We ran r2SCAN+rVV10 on one N2 molecule in a-SiN:H with 20 at.% H (Si44N62H26 model) (at one cell's bottleneck, in a ring of 9 Si and 9 N atoms, centred 1.68 Å from the nearest atom of the undisturbed glass, closest contact N to H 2.06 Å, at the transition state) (remark: the glass is a bond-switching model; for the intact gas, which may also react with the glass) and found that its molecular Bader charge is -0.07 e, its bond length r of the molecule is 1.115 Å, its greatest distance moved by any atom of the glass is 0.59 Å and its glass strain energy is 0.46 eV.
When one H2 molecule in SiO2 glass (saddle-point configuration at one amorphous cell's Si6O6 ring bottleneck, nearest atom 2.3 Å from the center in the gas-free matrix, minimum penetrant–matrix distance H–O 2.42 Å) is calculated with r2SCAN+rVV10 (remark: a learned potential made the glass), the molecular Bader charge is 0.01 e, the bond length r of the molecule is 0.739 Å, the greatest distance moved by any atom of the glass is 0.24 Å and the glass strain energy is 0.04 eV.
When one triplet O2 molecule in PSG with a 1:8 P:Si atomic ratio (modeled as Si32P4O74) (at rest in the lowest-energy site of one cell, centered 3.21 Å from the nearest atom of the pristine glass, shortest O–O contact 3.22 Å) is calculated with r2SCAN+rVV10 (remark: the glass is a bond-switching model; the search can miss sites where the gas takes an electron or reacts), the molecular Bader charge is -0.01 e, the ratio of the molecule's spin magnetic moment to its gas-phase value is 0.99, the bond length r of the molecule is 1.225 Å, the greatest distance moved by any atom of the glass is 0.03 Å and the glass strain energy is 0.00 eV.
We ran r2SCAN+rVV10 on one NH3 molecule in hydrogenated amorphous carbon (a-C:H) with 36% H (modelled as C96H54) (at one cell's lowest site, centred 2.57 Å from the nearest atom of the undisturbed glass, closest contact H to H 2.25 Å, at rest) (remark: the glass is a bond-switching model; for the intact gas, which may also react with the glass) and found that its molecular Bader charge is 0.00 e, its largest bond distance within the molecule is 1.023 Å, its greatest distance moved by any atom of the glass is 0.04 Å and its glass strain energy is 0.01 eV.
We ran r2SCAN+rVV10 on one CO2 molecule in hybrid organosilica glass (SiCOH) with CH2 substituted for one in four bridging oxygens (simulation cell Si32C16O48H32) (most stable site in a single supercell, center 2.7 Å from the nearest unperturbed host atom, shortest guest–host distance d(O–H) = 2.53 Å, static) (remark: the glass is a bond-switching model) and found that its molecular Bader charge is -0.01 e, its largest bond distance within the molecule is 1.170 Å, its greatest distance moved by any atom of the glass is 0.16 Å and its glass strain energy is 0.01 eV.
We ran r2SCAN+rVV10 on one N2 molecule in fluorinated silicate glass (SiOF) containing 7 at.% F (Si36F8O68 cell) (most stable site in a single supercell, center 3.06 Å from the nearest unperturbed host atom, shortest guest–host distance d(N–F) = 3.04 Å, static) (remark: the glass is a bond-switching model) and found that its molecular Bader charge is 0.00 e, its bond length r of the molecule is 1.111 Å, its greatest distance moved by any atom of the glass is 0.05 Å and its glass strain energy is 0.00 eV.
When one H2 molecule in porous organosilicate glass (SiCOH) with two methyl groups to three Si (modelled as Si27C18O45H54) (at one cell's lowest site, centred 2.78 Å from the nearest atom of the undisturbed glass, closest contact H to H 2.68 Å, at rest) is calculated with r2SCAN+rVV10 (remark: the glass is a bond-switching model), the molecular Bader charge is 0.00 e, the bond length r of the molecule is 0.745 Å, the greatest distance moved by any atom of the glass is 0.09 Å and the glass strain energy is 0.00 eV.
We ran r2SCAN+rVV10 on one H2O molecule in glassy SiO_x at x = 1.75 (Si40O70 structural model) (most stable site in a single supercell, center 2.82 Å from the nearest unperturbed host atom, shortest guest–host distance d(H–O) = 2.11 Å, static) (remark: the glass is a bond-switching model) and found that its molecular Bader charge is 0.00 e, its largest bond distance within the molecule is 0.971 Å, its greatest distance moved by any atom of the glass is 0.07 Å and its glass strain energy is 0.05 eV.
When one N2 molecule in B/P co-doped amorphous silica (3 B and 2 P per 14 Si, Si28B6P4O75 supercell) (at one cell's bottleneck, in a ring of 5 Si, 2 B and 7 O atoms, centred 1.97 Å from the nearest atom of the undisturbed glass, closest contact N to B 2.59 Å, at the transition state) is calculated with r2SCAN+rVV10 (remark: the glass is a bond-switching model), the molecular Bader charge is -0.02 e, the bond length r of the molecule is 1.113 Å, the greatest distance moved by any atom of the glass is 1.21 Å, the glass strain energy is 0.63 eV and the strain energy remaining after removal of the gas is 0.04 eV.
We ran r2SCAN+rVV10 on one CO2 molecule in Si4O5N2 glass (at one cell's bottleneck, in a ring of 7 Si, 3 N and 4 O atoms, centred 2.2 Å from the nearest atom of the undisturbed glass, closest contact O to O 2.42 Å, at the transition state) (remark: a learned potential made the glass; for the intact gas, which may also react with the glass) and found that its molecular Bader charge is -0.07 e, its largest bond distance within the molecule is 1.173 Å, its greatest distance moved by any atom of the glass is 0.62 Å and its glass strain energy is 1.12 eV.
We ran r2SCAN+rVV10 on one CO2 molecule in amorphous SiOCN with 11 at.% H (Si40O40N18C10H14 model) (most stable site in a single supercell, center 2.85 Å from the nearest unperturbed host atom, shortest guest–host distance d(O–H) = 2.18 Å, static) (remark: the glass is a bond-switching model; for the intact gas, which may also react with the glass) and found that its molecular Bader charge is -0.03 e, its largest bond distance within the molecule is 1.170 Å, its greatest distance moved by any atom of the glass is 0.16 Å and its glass strain energy is 0.01 eV.
We ran r2SCAN+rVV10 on one H2 molecule in amorphous SiBCN with 8 at.% H (Si28B24N54C8H10 model) (at the saddle point, passing through a ring of 5 Si, 2 B and 7 N at one cell's bottleneck, centered 1.68 Å from the nearest atom of the glass before gas insertion, closest approach H to H 1.81 Å) (remark: the glass is a bond-switching model; for the intact gas, which may also react with the glass) and found that its molecular Bader charge is -0.01 e, its bond length r of the molecule is 0.740 Å, its greatest distance moved by any atom of the glass is 0.24 Å and its glass strain energy is 0.06 eV.
We ran r2SCAN+rVV10 on one NH3 molecule in hydrogenated amorphous silicon, with 10% H (modelled as H12Si108) (at one cell's lowest site, centred 2.73 Å from the nearest atom of the undisturbed glass, closest contact H to H 1.85 Å, at rest) (remark: a learned potential made the glass; bonds of the glass change) and found that its molecular Bader charge is -0.03 e, its largest bond distance within the molecule is 1.031 Å, its greatest distance moved by any atom of the glass is 0.76 Å and its glass strain energy is 0.53 eV.
When one H2O molecule in OSG (SiCOH) with one methyl group per three Si atoms (modeled as Si30C10O55H30) (at the transition state in the bottleneck of one simulation cell, centered 1.13 Å from the nearest atom of the unperturbed glass, shortest contact H···O 1.84 Å) is calculated with r2SCAN+rVV10 (remark: the glass is a bond-switching model), the molecular Bader charge is 0.00 e, the largest bond distance within the molecule is 0.973 Å, the greatest distance moved by any atom of the glass is 1.45 Å and the glass strain energy is 0.42 eV.
We ran r2SCAN+rVV10 on one triplet O2 molecule in hydrogen-free a-SiOC containing 9 at.% carbon (Si42C10O64 cell) (at rest in the lowest-energy site of one cell, centered 3.04 Å from the nearest atom of the pristine glass, shortest O–O contact 3.07 Å) (remark: the glass is a bond-switching model; the search can miss sites where the gas takes an electron or reacts) and found that its molecular Bader charge is -0.01 e, its ratio of the molecule's spin magnetic moment to its gas-phase value is 0.99, its bond length r of the molecule is 1.224 Å, its greatest distance moved by any atom of the glass is 0.02 Å and its glass strain energy is 0.00 eV.
When one CO2 molecule in amorphous organosilicate dielectric (SiCOH) containing one -CH3 group per silicon atom (simulated as Si22C22O33H66) (at the transition state in the bottleneck of one simulation cell, centered 1.25 Å from the nearest atom of the unperturbed glass, shortest contact O···H 2.51 Å) is calculated with r2SCAN+rVV10 (remark: the glass is a bond-switching model; the gas only turns or shifts at the saddle; one of the path's saddles is unconfirmed, so the barrier may be too low), the molecular Bader charge is -0.04 e, the largest bond distance within the molecule is 1.168 Å, the greatest distance moved by any atom of the glass is 1.89 Å, the glass strain energy is 0.34 eV and the strain energy remaining after removal of the gas is 0.04 eV.
When one N2 molecule in a-SiO2 (1 OH per 6 Si, Si36O75H6 supercell) (at the transition state in the bottleneck of one simulation cell, centered 2.33 Å from the nearest atom of the unperturbed glass, shortest contact N···O 2.66 Å) is calculated with r2SCAN+rVV10 (remark: the glass is a bond-switching model), the molecular Bader charge is -0.02 e, the bond length r of the molecule is 1.113 Å, the greatest distance moved by any atom of the glass is 0.31 Å and the glass strain energy is 0.16 eV.
We ran r2SCAN+rVV10 on one N2 molecule in HfSiO4 glass (at the transition state in the bottleneck of one simulation cell, centered 1.55 Å from the nearest atom of the unperturbed glass, shortest contact N···O 2.42 Å) (remark: a learned potential made the glass; bonds of the glass change; what the saddle joins is unconfirmed; the top is approximate, as no saddle converged) and found that its molecular Bader charge is -0.04 e, its bond length r of the molecule is 1.114 Å, its greatest distance moved by any atom of the glass is 0.98 Å and its glass strain energy is 1.05 eV.
We ran r2SCAN+rVV10 on one HF molecule in hydrogenated amorphous silicon carbide (SiC:H) with 42% H (modelled as Si40C44H60) (at one cell's bottleneck, centred 1.34 Å from the nearest atom of the undisturbed glass, closest contact H to H 1.24 Å, at the transition state) (remark: the glass is a bond-switching model) and found that its molecular Bader charge is -0.09 e, its bond length r of the molecule is 0.963 Å, its greatest distance moved by any atom of the glass is 1.08 Å and its glass strain energy is 0.22 eV.
When one CH4 molecule in non-crystalline SiCN hydrogenated to 39 at.% H (cell formula Si36N22C28H54) (at the saddle point, passing through a ring of 13 Si, 10 C and 3 N at one cell's bottleneck, centered 1.67 Å from the nearest atom of the glass before gas insertion, closest approach H to H 1.75 Å) is calculated with r2SCAN+rVV10 (remark: the glass is a bond-switching model), the molecular Bader charge is -0.01 e, the largest bond distance within the molecule is 1.090 Å, the greatest distance moved by any atom of the glass is 1.29 Å and the glass strain energy is 0.48 eV.
When one H2 molecule in Al3O3N glass (most stable site in a single supercell, center 2.11 Å from the nearest unperturbed host atom, shortest guest–host distance d(H–Al) = 2.10 Å, static) is calculated with r2SCAN+rVV10 (remark: a learned potential made the glass; for the intact gas, which may also react with the glass), the molecular Bader charge is -0.03 e, the bond length r of the molecule is 0.749 Å, the greatest distance moved by any atom of the glass is 0.13 Å and the glass strain energy is 0.09 eV.
We ran r2SCAN+rVV10 on one triplet O2 molecule in Si2N2O glass (at rest in the lowest-energy site of one cell, centered 2.58 Å from the nearest atom of the pristine glass, shortest O–O contact 2.54 Å) (remark: a learned potential made the glass; the search can miss sites where the gas takes an electron or reacts) and found that its molecular Bader charge is -0.04 e, its ratio of the molecule's spin magnetic moment to its gas-phase value is 0.99, its bond length r of the molecule is 1.227 Å, its greatest distance moved by any atom of the glass is 0.10 Å and its glass strain energy is 0.04 eV.
We ran r2SCAN+rVV10 on one H2 molecule in GeS2 glass (saddle-point configuration at one amorphous cell's Ge9S9 ring bottleneck, nearest atom 2.64 Å from the center in the gas-free matrix, minimum penetrant–matrix distance H–S 2.81 Å) (remark: a learned potential made the glass; one of the path's saddles is unconfirmed, so the barrier may be too low) and found that its molecular Bader charge is -0.01 e, its bond length r of the molecule is 0.742 Å, its greatest distance moved by any atom of the glass is 0.27 Å and its glass strain energy is 0.06 eV.
When one NH3 molecule in hydrogenated amorphous silicon carbonitride (SiCN:H) with 21% H (modelled as Si46N32C26H28) (at one cell's bottleneck, in a ring of 7 Si, 5 C and 2 N atoms, centred 1.05 Å from the nearest atom of the undisturbed glass, closest contact H to H 1.61 Å, at the transition state) is calculated with r2SCAN+rVV10 (remark: the glass is a bond-switching model; for the intact gas, which may also react with the glass; one of the path's saddles is unconfirmed, so the barrier may be too low; a lower path may be missing), the molecular Bader charge is -0.05 e, the largest bond distance within the molecule is 1.018 Å, the greatest distance moved by any atom of the glass is 1.34 Å and the glass strain energy is 1.34 eV.